Computed values

1. the aqueous cleavage of the Si-Cl bond of Si(OH)3-Cl by HF2⁻, 3 further explicit waters, etchant at 1 mol/L, associative path: LC-ωPBE-D3(BJ)/SMD//B3LYP-D4 (remark: this method missed its lab check) Gibbs free energy of the reactant complex relative to the separated reactants at 25 °C 9.5 kJ/mol, first transition-state free energy with respect to infinitely separated reactants (silicon–fluorine bond formation and hydrogen transfer, 25 °C) 38.2 kJ/mol, free energy of the adduct intermediate relative to the isolated reactants at 25 °C 6.8 kJ/mol, Gibbs energy of the Si–Cl cleavage transition state (TS2) at 25 °C measured from the reactants at infinite separation 12.6 kJ/mol, G_rel of the product complex (25 °C, reference: infinitely separated reactants) -50.4 kJ/mol
2. Si–C bond cleavage in the SiC or SiCO cluster model Si(OH)3-CH2SiH3 by OH⁻ in aqueous solution, 3 further explicit waters, etchant at 1 mol/L, associative path: DLPNO-CCSD(T)/CBS//B3LYP-D4 plus ωB97M-V/SMD solvation (remark: this method missed its lab check) Gibbs free energy of the reactant complex relative to the separated reactants at 25 °C -6.3 kJ/mol, G_rel of the 1st TS (forming Si–O bond, 25 °C, zero at separated reactants) 49.8 kJ/mol, free energy of the adduct intermediate relative to the isolated reactants at 25 °C 29.3 kJ/mol, Gibbs free energy of TS2 (Si–C bond cleavage with H transfer) relative to the separated reactants at 25 °C 90.8 kJ/mol, G_rel of the product complex (25 °C, reference: infinitely separated reactants) -92.6 kJ/mol
3. the aqueous cleavage of the Si-C bond of Si(OH)3-C(SiH3)3 (a cluster model of SiC or SiCO) by HF2⁻, 3 further explicit waters, etchant at 1 mol/L, associative path: PBE0-D3(BJ)/SMD//B3LYP-D4 (remark: this method missed its lab check) Gibbs free energy of the reactant complex relative to the separated reactants at 25 °C 3.4 kJ/mol, G_rel of the 1st TS (forming Si–F bond, 25 °C, zero at separated reactants) 60.3 kJ/mol, ΔG(INT1, adduct) at 25 °C relative to separated reactants 37.3 kJ/mol, Gibbs energy of the second transition state relative to the separated reactants (Si-C breaks, 25 °C) 81.8 kJ/mol, ΔG of the second intermediate vs. separated reactants (bond broken, new group bound to the center, 25 °C) 50.5 kJ/mol, G_rel of the product complex (25 °C, reference: infinitely separated reactants) -72.9 kJ/mol
4. rupture of the Ge–O linkage of Ge(OH)3-OGe(OH)3 (a molecular model of GeO2) in water on attack by HO2⁻ (whose O–O linkage stays intact), 3 further explicit waters, etchant at 1 mol/L, associative path: LC-ωPBE-D3(BJ)/SMD//B3LYP-D4 (remark: this method missed its lab check) Gibbs free energy of the reactant complex relative to the separated reactants at 25 °C -14.1 kJ/mol, first transition-state free energy with respect to infinitely separated reactants (germanium–oxygen bond formation and hydrogen transfer, 25 °C) 4.4 kJ/mol, free energy of the adduct intermediate relative to the isolated reactants at 25 °C -23.6 kJ/mol, Gibbs energy of the Ge–O cleavage transition state (TS2) at 25 °C measured from the reactants at infinite separation 19.7 kJ/mol, G_rel of the product complex (25 °C, reference: infinitely separated reactants) -21.0 kJ/mol
5. the aqueous cleavage of the Si-Cl bond of Si(SiH3)3-Cl (a cluster model of silicon after a halogen's etch) by OH⁻, 3 further explicit waters, etchant at 1 mol/L, direct path with no adduct: ωB97M-V/C-PCM//B3LYP-D4 (remark: this method missed its lab check) Gibbs free energy of the reactant complex relative to the separated reactants at 25 °C 42.9 kJ/mol, G_rel of the product complex (25 °C, reference: infinitely separated reactants) -82.6 kJ/mol
6. the aqueous cleavage of the Si-Si bond of SiH(SiH3)2-SiH3 (a cluster model of silicon) by F⁻ with NH4⁺, 3 further explicit waters, etchant at 1 mol/L, its parts already together, associative path: LC-ωPBE-D3(BJ)/SMD//B3LYP-D4 (remark: this method missed its lab check) Gibbs free energy of the reactant complex relative to the separated reactants at 25 °C 25.9 kJ/mol, G_rel of the 1st TS (forming Si–F bond, 25 °C, zero at separated reactants) 76.7 kJ/mol, ΔG(INT1, adduct) at 25 °C relative to separated reactants 69.3 kJ/mol, Gibbs energy of the second transition state relative to the separated reactants (Si-O forms and Si-Si breaks, 25 °C) 140.0 kJ/mol, ΔG of the second intermediate vs. separated reactants (bond broken, new group bound to the center, 25 °C) 137.6 kJ/mol, free energy of the third activated complex (H transfer) relative to the sum of the individual reactant free energies at 25 °C 131.6 kJ/mol
7. hydrolytic cleavage by H3O⁺(aq) of the Si–O bond in Si(NH2)2(OH)-OSiH3 (a molecular model of SiO_xN_y), 3 further explicit waters, etchant at 1 mol/L, associative path: r2SCAN-D4/SMD//B3LYP-D4 (remark: this method missed its lab check) Gibbs free energy of the reactant complex relative to the separated reactants at 25 °C -15.2 kJ/mol, G_rel of the 1st TS (forming Si–O bond, 25 °C, zero at separated reactants) 5.0 kJ/mol, ΔG(INT1, adduct) at 25 °C relative to separated reactants -17.0 kJ/mol, ΔG(IM2) relative to isolated reactants (adduct, T = 25 °C) -8.5 kJ/mol, ΔG(TS3, 2 H transfers) vs. separated reactants at 25 °C -14.5 kJ/mol, Gibbs free energy of the third intermediate (adduct) relative to the separated reactants at 25 °C -75.0 kJ/mol
8. Sn-O bond breaking by H2O in the water-solvated Sn(OH)3-OSn(OH)3 cluster model of SnO2, 4 further explicit waters, in pure water, hydrolysis: ωB97M-V/C-PCM//B3LYP-D4 (remark: this method missed its lab check; includes the metal's uptake of water; the metal may hold too few waters; forms with a further bridge, which can be much lower, were left out) Gibbs free energy of the reactant complex relative to the separated reactants at 25 °C -80.5 kJ/mol, ΔG_TS relative to the free reactants for Sn–O bond scission at 25 °C -36.1 kJ/mol, G_rel of the product complex (25 °C, reference: infinitely separated reactants) -51.3 kJ/mol
9. H3O⁺-assisted hydrolysis of Ge(OH)3–OGe(OH)3 (a cluster mimicking GeO2) at the Ge–O bond in water, 3 further explicit waters, etchant at 1 mol/L, associative path: PBE0-D3(BJ)/SMD//B3LYP-D4 (remark: this method missed its lab check; probably too high, as the hydronium must stay beside the bond) Gibbs free energy of the reactant complex relative to the separated reactants at 25 °C 20.4 kJ/mol, ΔG(INT1, adduct) at 25 °C relative to separated reactants 48.1 kJ/mol, ΔG(IM2) relative to isolated reactants (adduct, T = 25 °C) 51.2 kJ/mol, free energy of the third activated complex (H transfer) relative to the sum of the individual reactant free energies at 25 °C 51.9 kJ/mol, Gibbs free energy of the third intermediate (adduct) relative to the separated reactants at 25 °C 52.9 kJ/mol, Gibbs free energy of the fourth transition state (Ge-O bond cleavage) relative to the separated reactants at 25 °C 51.3 kJ/mol
10. attack of aqueous HF on Si(SiH3)2(OH)–H (molecular model of Si) with Si–H bond rupture, 3 further explicit waters, etchant at 1 mol/L, associative path: DLPNO-CCSD(T)/CBS//B3LYP-D4 plus ωB97M-V/SMD solvation (remark: this method missed its lab check) Gibbs free energy of the reactant complex relative to the separated reactants at 25 °C 22.5 kJ/mol, free energy of the adduct intermediate relative to the isolated reactants at 25 °C 76.3 kJ/mol, Gibbs free energy of TS2 (Si–H bond cleavage with H transfer) relative to the separated reactants at 25 °C 76.1 kJ/mol, G_rel of the product complex (25 °C, reference: infinitely separated reactants) -69.1 kJ/mol
11. H3O⁺-assisted hydrolysis of GaCl2(H2O)–SbH2 (a cluster mimicking GaSb) at the Ga–Sb bond in water, 3 further explicit waters, etchant at 1 mol/L, hydrolysis: ωB97M-V/C-PCM//B3LYP-D4 (remark: this method missed its lab check; includes the metal's uptake of water; the metal may hold too few waters) Gibbs free energy of the reactant complex relative to the separated reactants at 25 °C 39.9 kJ/mol, Gibbs energy of the first transition state relative to the separated reactants (2 H transfers, 25 °C) 102.7 kJ/mol, free-energy change at 25 °C from the separated reactants to the intermediate with the bond unbroken and no new group besides water on the metal 89.7 kJ/mol, Gibbs energy of the Ga–Sb cleavage transition state (TS2) at 25 °C measured from the reactants at infinite separation 94.8 kJ/mol, G_rel of the product complex (25 °C, reference: infinitely separated reactants) 49.6 kJ/mol
12. HF-induced Si–H bond rupture in SiH3-H in aqueous media, 3 further explicit waters, etchant at 1 mol/L, associative path: ωB97M-V/SMD//B3LYP-D4 (remark: this method missed its lab check) Gibbs free energy of the reactant complex relative to the separated reactants at 25 °C 25.3 kJ/mol, free energy of the adduct intermediate relative to the isolated reactants at 25 °C 83.5 kJ/mol, G_rel of the product complex (25 °C, reference: infinitely separated reactants) -48.2 kJ/mol
13. H2PO4⁻-mediated Si–O bond scission in the SiO2 model cluster Si(OSiH3)2F-OSiH3 in water, 3 further explicit waters, etchant at 1 mol/L, associative path: ωB97M-V/SMD//B3LYP-D4 (remark: this method missed its lab check) Gibbs free energy of the reactant complex relative to the separated reactants at 25 °C 31.5 kJ/mol, free energy of the adduct intermediate relative to the isolated reactants at 25 °C 17.3 kJ/mol, ΔG‡ of the second TS (Si–O scission with H transfer, 25 °C) measured from the separated reactants 42.5 kJ/mol, G_rel of the product complex (25 °C, reference: infinitely separated reactants) 21.7 kJ/mol
14. H2SO5-induced Si–C bond oxidation in aqueous medium for a cluster mimicking low-k SiOC:H (Si(OH)3-CH3), 3 further explicit waters, etchant at 1 mol/L, its parts already together, multistep oxidation: PBE0-D3(BJ)/SMD//B3LYP-D4 (remark: this method missed its lab check) Gibbs free energy of the reactant complex relative to the separated reactants at 25 °C 7.4 kJ/mol, G(TS1) − ΣG(isolated reactants) at 25 °C (Si–O bond formation and 2 H transfers) 72.3 kJ/mol, free energy of the adduct intermediate relative to the isolated reactants at 25 °C 60.6 kJ/mol, Gibbs energy of the second transition state relative to the separated reactants (C-O forms, Si-C breaks, O-O breaks and 2 H transfers, 25 °C) 137.4 kJ/mol, G_rel of the product complex (25 °C, reference: infinitely separated reactants) -332.4 kJ/mol
15. rupture of the Si–Cl bond on acid (H3O⁺) hydrolysis of SiCl3-Cl in water, 3 further explicit waters, etchant at 1 mol/L, associative path: PBE0-D3(BJ)/SMD//B3LYP-D4 (remark: this method missed its lab check; probably too high, as the hydronium must stay beside the bond) Gibbs free energy of the reactant complex relative to the separated reactants at 25 °C 47.0 kJ/mol, G_rel of the 1st TS (forming Si–O bond, 25 °C, zero at separated reactants) 82.6 kJ/mol, free energy of the adduct intermediate relative to the isolated reactants at 25 °C 67.3 kJ/mol, free energy of the second transition state (Si–Cl bond breaking and 2 hydrogen transfers) with respect to the isolated reactants at 25 °C 76.1 kJ/mol, G_rel of the product complex (25 °C, reference: infinitely separated reactants) 21.9 kJ/mol
16. aqueous cleavage of the Si-Si bond of Si(OSiH3)2(SiH3)-SiH3 (a cluster model of silicon under its native oxide) by HF, 3 further explicit waters, etchant at 1 mol/L, associative path: r2SCAN-D4/SMD//B3LYP-D4 (remark: this method missed its lab check) Gibbs free energy of the reactant complex relative to the separated reactants at 25 °C 36.9 kJ/mol, G(TS1) − ΣG(isolated reactants) at 25 °C (Si–F bond formation and 2 H transfers) 45.4 kJ/mol, free energy of the adduct intermediate relative to the isolated reactants at 25 °C 46.9 kJ/mol, relative Gibbs energy of TS2 at 25 °C (Si-Si bond cleavage and 2 H transfers, separated reactants = 0) 79.2 kJ/mol, G_rel of the product complex (25 °C, reference: infinitely separated reactants) -90.9 kJ/mol
17. aqueous cleavage of the Ge-Ge bond of Ge(GeH3)(OH)2-GeH3 (a cluster model of germanium) by water (helped by ethylenediamine), 3 further explicit waters, etchant at 1 mol/L, associative path: PBE0-D3(BJ)/SMD//B3LYP-D4 (remark: this method missed its lab check) Gibbs free energy of the reactant complex relative to the separated reactants at 25 °C 11.1 kJ/mol, ΔG(INT1, adduct) at 25 °C relative to separated reactants 52.7 kJ/mol, free energy of the second transition state (Ge–Ge bond breaking) with respect to the isolated reactants at 25 °C 79.5 kJ/mol, ΔG of the second intermediate vs. separated reactants (bond broken, new group bound to the center, 25 °C) 60.3 kJ/mol, free energy of the third activated complex (H transfer) relative to the sum of the individual reactant free energies at 25 °C 83.2 kJ/mol, G_rel of the product complex (25 °C, reference: infinitely separated reactants) 13.6 kJ/mol
18. aqueous cleavage of the Si-O bond of SiF2-O in the ring SiF2O(SiH2O)3 (a cluster model of SiO2) by HF2⁻, 3 further explicit waters, etchant at 1 mol/L, associative path: PBE0-D3(BJ)/SMD//B3LYP-D4 (remark: this method missed its lab check) Gibbs free energy of the reactant complex relative to the separated reactants at 25 °C 25.7 kJ/mol, G_rel of the 1st TS (forming Si–F bond, 25 °C, zero at separated reactants) 33.5 kJ/mol, ΔG(INT1, adduct) at 25 °C relative to separated reactants 0.9 kJ/mol, Gibbs free energy of TS2 (Si–F bond formation and 2 H transfers) relative to the separated reactants at 25 °C 30.5 kJ/mol, ΔG(IM2) relative to isolated reactants (adduct, T = 25 °C) 7.8 kJ/mol, Gibbs free energy of the third intermediate (adduct) relative to the separated reactants at 25 °C 3.8 kJ/mol
19. hydrolytic Si–N scission by the acid H3O⁺(aq) in a Si(NH2)3-NHSi(NH2)3 cluster representing silicon nitride, 3 further explicit waters, etchant at 1 mol/L, associative path: r2SCAN-D4/SMD//B3LYP-D4 (remark: this method missed its lab check) Gibbs free energy of the reactant complex relative to the separated reactants at 25 °C -49.1 kJ/mol, G_rel of the 1st TS (forming Si–O bond, 25 °C, zero at separated reactants) -15.5 kJ/mol, ΔG(INT1, adduct) at 25 °C relative to separated reactants -44.1 kJ/mol, ΔG(IM2) relative to isolated reactants (adduct, T = 25 °C) -65.6 kJ/mol, free energy of the third activated complex (H transfer) relative to the sum of the individual reactant free energies at 25 °C -62.3 kJ/mol, Gibbs free energy of the third intermediate (adduct) relative to the separated reactants at 25 °C -96.2 kJ/mol
20. cleavage of the Ge–Ge bond in the Ge cluster model GeH(OH)2-GeH3 by aqueous OH⁻, 3 further explicit waters, etchant at 1 mol/L, associative path: PBE0-D3(BJ)/SMD//B3LYP-D4 (remark: this method missed its lab check) Gibbs free energy of the reactant complex relative to the separated reactants at 25 °C 14.6 kJ/mol, G_rel of the 1st TS (forming Ge–O bond, 25 °C, zero at separated reactants) 36.8 kJ/mol, ΔG(INT1, adduct) at 25 °C relative to separated reactants 32.7 kJ/mol, free energy of the second transition state (Ge–Ge bond breaking) with respect to the isolated reactants at 25 °C 66.8 kJ/mol, ΔG of the second intermediate vs. separated reactants (bond broken, new group bound to the center, 25 °C) 51.6 kJ/mol, free energy of the third activated complex (H transfer) relative to the sum of the individual reactant free energies at 25 °C 71.9 kJ/mol
21. Si-O bond breaking by H2O in the water-solvated Si(OH)3-OSi(OH)3 cluster model of SiO2, 4 further explicit waters, in pure water, associative path: ωB97M-V/C-PCM//B3LYP-D4 (remark: this method missed its lab check) Gibbs free energy of the reactant complex relative to the separated reactants at 25 °C 2.7 kJ/mol, free energy of the adduct intermediate relative to the isolated reactants at 25 °C 89.0 kJ/mol, G_rel of the product complex (25 °C, reference: infinitely separated reactants) 24.6 kJ/mol
22. H2SO4-assisted Si(NH2)2F-NHSiH3 + H2O reaction (aqueous Si–N cleavage, silicon nitride cluster model), 3 further explicit waters, etchant at 1 mol/L, its parts already together, associative path: PBE0-D3(BJ)/SMD//B3LYP-D4 (remark: this method missed its lab check) Gibbs free energy of the reactant complex relative to the separated reactants at 25 °C -5.8 kJ/mol, ΔG(INT1, adduct) at 25 °C relative to separated reactants -37.0 kJ/mol, Gibbs free energy change from the isolated reactants to the second transition state (involving 2 H transfers) at 25 °C -28.2 kJ/mol, ΔG(IM2) relative to isolated reactants (adduct, T = 25 °C) -61.0 kJ/mol, Gibbs energy of the third activated complex (Si-O bond forming) minus the summed Gibbs energies of the individual reactants at 25 °C -46.1 kJ/mol, Gibbs free energy of the third intermediate (adduct) relative to the separated reactants at 25 °C -66.3 kJ/mol
23. the aqueous oxidation of the In-As bond of InCl2(H2O)-AsH2 (a cluster model of InAs) by H2O2, 3 further explicit waters, etchant at 1 mol/L, multistep oxidation: ωB97M-V/SMD//B3LYP-D4 (remark: this method missed its lab check; includes the metal's uptake of water; the metal may hold too few waters) Gibbs free energy of the reactant complex relative to the separated reactants at 25 °C 15.1 kJ/mol, Gibbs energy of the intermediate relative to the separated reactants (with the bond whole and no new group other than water on the metal after the oxidant has split, 25 °C) -252.6 kJ/mol, G_rel of the product complex (25 °C, reference: infinitely separated reactants) -261.8 kJ/mol
24. the aqueous cleavage of the In-N bond of [In(OH)3-NH2]⁻ (a cluster model of InN in an alkali) by HF, 3 further explicit waters, etchant at 1 mol/L, a path on which the metal first binds the new group: ωB97M-V/SMD//B3LYP-D4 (remark: this method missed its lab check; includes the metal's uptake of water; the metal may hold too few waters) Gibbs free energy of the reactant complex relative to the separated reactants at 25 °C -84.4 kJ/mol, G_rel of the 1st TS (forming In–F bond, 25 °C, zero at separated reactants) -59.5 kJ/mol, G(intermediate) − G(separated reactants) at 25 °C (bond intact, new non-aqua ligand on the metal) -100.3 kJ/mol, Gibbs energy of the In–N cleavage transition state (TS2) at 25 °C measured from the reactants at infinite separation -60.6 kJ/mol, G_rel of the product complex (25 °C, reference: infinitely separated reactants) -64.0 kJ/mol
25. the aqueous cleavage of the Si-O bond of SiH(OH)2-OSiH3 (a cluster model of hydrogen silsesquioxane) by water (helped by H3PO4), 3 further explicit waters, etchant at 1 mol/L, associative path: LC-ωPBE-D3(BJ)/SMD//B3LYP-D4 (remark: this method missed its lab check) Gibbs free energy of the reactant complex relative to the separated reactants at 25 °C 11.2 kJ/mol, ΔG(INT1, adduct) at 25 °C relative to separated reactants 58.8 kJ/mol, ΔG(IM2) relative to isolated reactants (adduct, T = 25 °C) 78.3 kJ/mol, G_rel of the product complex (25 °C, reference: infinitely separated reactants) 34.3 kJ/mol
26. the aqueous cleavage of the Ge-Ge bond of Ge(GeH3)(OH)2-GeH3 (a cluster model of germanium) by OH⁻ with N(CH3)4⁺, 3 further explicit waters, etchant at 1 mol/L, its parts already together, associative path: LC-ωPBE-D3(BJ)/SMD//B3LYP-D4 (remark: this method missed its lab check) Gibbs free energy of the reactant complex relative to the separated reactants at 25 °C 0.6 kJ/mol, G_rel of the 1st TS (forming Ge–O bond, 25 °C, zero at separated reactants) 34.5 kJ/mol, ΔG(INT1, adduct) at 25 °C relative to separated reactants 21.0 kJ/mol, free energy of the second transition state (Ge–Ge bond breaking) with respect to the isolated reactants at 25 °C 67.3 kJ/mol, ΔG of the second intermediate vs. separated reactants (bond broken, new group bound to the center, 25 °C) 51.9 kJ/mol, free energy of the third activated complex (H transfer) relative to the sum of the individual reactant free energies at 25 °C 71.6 kJ/mol
27. H3O⁺-assisted hydrolysis of Si(OH)2F–OSiH3 (a cluster mimicking SiO2) at the Si–O bond in water, 3 further explicit waters, etchant at 1 mol/L, associative path: ωB97M-V/C-PCM//B3LYP-D4 (remark: this method missed its lab check; probably too high, as the hydronium must stay beside the bond) Gibbs free energy of the reactant complex relative to the separated reactants at 25 °C 42.3 kJ/mol, ΔG(INT1, adduct) at 25 °C relative to separated reactants 70.3 kJ/mol, Gibbs free energy change from the isolated reactants to the second transition state (involving 2 H transfers) at 25 °C 99.5 kJ/mol, ΔG(IM2) relative to isolated reactants (adduct, T = 25 °C) 84.7 kJ/mol, ΔG‡ for Si-O bond cleavage via TS3 measured from the separated reactants at 25 °C 85.5 kJ/mol, G_rel of the product complex (25 °C, reference: infinitely separated reactants) 64.0 kJ/mol
28. the aqueous cleavage of the Si-O bond of SiF3-OSiH3 (a cluster model of SiO2) by water (helped by H3PO4), 3 further explicit waters, etchant at 1 mol/L, associative path: DLPNO-CCSD(T)/CBS//B3LYP-D4 plus ωB97M-V/SMD solvation (remark: this method missed its lab check) Gibbs free energy of the reactant complex relative to the separated reactants at 25 °C 28.3 kJ/mol, G_rel of the 1st TS (forming Si–O bond, 25 °C, zero at separated reactants) 50.0 kJ/mol, ΔG(INT1, adduct) at 25 °C relative to separated reactants 33.9 kJ/mol, ΔG(IM2) relative to isolated reactants (adduct, T = 25 °C) 43.4 kJ/mol, Gibbs free energy of the third intermediate (adduct) relative to the separated reactants at 25 °C 41.2 kJ/mol, Gibbs free energy of the fourth transition state (Si-O bond cleavage) relative to the separated reactants at 25 °C 58.5 kJ/mol
29. OH⁻-mediated W–O bond scission in the WO3 model cluster WO2(OH)-OWO2OH in water, 3 further explicit waters, etchant at 1 mol/L, hydrolysis: LC-ωPBE-D3(BJ)/SMD//B3LYP-D4 (remark: this method missed its lab check; includes the metal's uptake of water; the metal may hold too few waters; forms with a further bridge, which can be much lower, were left out) Gibbs free energy of the reactant complex relative to the separated reactants at 25 °C -115.1 kJ/mol, ΔG_TS relative to the free reactants for W–O bond scission at 25 °C -68.1 kJ/mol, G_rel of the product complex (25 °C, reference: infinitely separated reactants) -76.6 kJ/mol
30. aqueous cleavage of the Ge-H bond of GeH(GeH3)2-H (a cluster model of germanium) by acid hydrolysis with H3O⁺, 3 further explicit waters, etchant at 1 mol/L, direct path with no adduct: LC-ωPBE-D3(BJ)/SMD//B3LYP-D4 (remark: this method missed its lab check) Gibbs free energy of the reactant complex relative to the separated reactants at 25 °C 29.7 kJ/mol, Gibbs free energy of activation for Ge–O bond formation, Ge–H bond cleavage and 2 H transfers at 25 °C relative to the separated reactants 145.7 kJ/mol, G_rel of the product complex (25 °C, reference: infinitely separated reactants) 32.6 kJ/mol
31. the aqueous cleavage of the Si-O bond of Si(OH)3-OSi(OH)3 (a cluster model of SiO2) by HF2⁻ with NH4⁺, 3 further explicit waters, etchant at 1 mol/L, its parts already together, associative path: ωB97M-V/SMD//B3LYP-D4 (remark: this method missed its lab check) Gibbs free energy of the reactant complex relative to the separated reactants at 25 °C -1.3 kJ/mol, G_rel of the 1st TS (forming Si–F bond, 25 °C, zero at separated reactants) 35.0 kJ/mol, ΔG(INT1, adduct) at 25 °C relative to separated reactants 23.3 kJ/mol, ΔG(IM2) relative to isolated reactants (adduct, T = 25 °C) 34.7 kJ/mol, ΔG‡ for Si-O bond cleavage via TS3 measured from the separated reactants at 25 °C 35.3 kJ/mol, G_rel of the product complex (25 °C, reference: infinitely separated reactants) 5.3 kJ/mol
32. aqueous cleavage of the Si-O bond of Si(OH)3-OCH3 (a cluster model of deposited SiO2) by HF2⁻, 3 further explicit waters, etchant at 1 mol/L, associative path: DLPNO-CCSD(T)/CBS//B3LYP-D4 plus ωB97M-V/SMD solvation (remark: this method missed its lab check) Gibbs free energy of the reactant complex relative to the separated reactants at 25 °C 9.3 kJ/mol, first transition-state free energy with respect to infinitely separated reactants (silicon–fluorine bond formation and hydrogen transfer, 25 °C) 41.2 kJ/mol, ΔG(INT1, adduct) at 25 °C relative to separated reactants 21.6 kJ/mol, Gibbs energy ΔG of transition state 2 (transfer of hydrogen) relative to the infinitely separated reactants at 25 °C 60.6 kJ/mol, ΔG(IM2) relative to isolated reactants (adduct, T = 25 °C) 13.0 kJ/mol, ΔG‡ for Si-O bond cleavage via TS3 measured from the separated reactants at 25 °C 16.3 kJ/mol